Calculated properties

beta-LiGaO2, (010) surface plane; r2SCAN+rVV10; valence band maximum below the vacuum level: 6.6 eV
NiCrO4·H2O in C2/c, (11-2) surface; r2SCAN+U; valence band maximum below the vacuum level: 6.9 eV
BaZn2O3 in Immm, (011) surface; r2SCAN+rVV10; valence band maximum below the vacuum level: 3.3 eV
Ti2SnO6 in P42/mnm, (110) surface plane; DFT (r2SCAN); valence band maximum below the vacuum level: 7.8 eV
trirutile ZnSb2O6, (110) surface plane; DFT (r2SCAN); valence band maximum below the vacuum level: 7.6 eV
ZnAs in Pbca, (111) surface plane; r2SCAN+rVV10; valence band maximum below the vacuum level: 4.6 eV
Pb5Bi2Te8 in P-3m1, (0001) surface; r2SCAN+rVV10; valence band maximum below the vacuum level: 5.2 eV
MgHg2Te3 in Imm2, (010) surface plane; r2SCAN+rVV10; valence band maximum below the vacuum level: 5.5 eV
Ca2V2O7 in P-1, (100) surface; r2SCAN+rVV10; valence band maximum below the vacuum level: 7.1 eV
Sr2La2O5 in Cmce, (110) surface plane; DFT (r2SCAN); valence band maximum below the vacuum level: 4.4 eV
Cs3SbS3 in P213, (100) surface; r2SCAN+rVV10; valence band maximum below the vacuum level: 3.7 eV
SrLaGaO4 in Cmcm, (010) surface plane; DFT (r2SCAN); valence band maximum below the vacuum level: 4.5 eV
SrCaCoN2 in C2/m, (20-1) surface plane; DFT (r2SCAN); valence band maximum below the vacuum level: 1.4 eV
Ca4ZnO5 in I4, (130) surface; DFT (r2SCAN); valence band maximum below the vacuum level: 4.2 eV
Sr3P14 in P21/c, (011) surface plane; DFT (r2SCAN); valence band maximum below the vacuum level: 5.1 eV
Rb2InAlF6 in Fm-3m, (111) surface; DFT (r2SCAN); valence band maximum below the vacuum level: 5.0 eV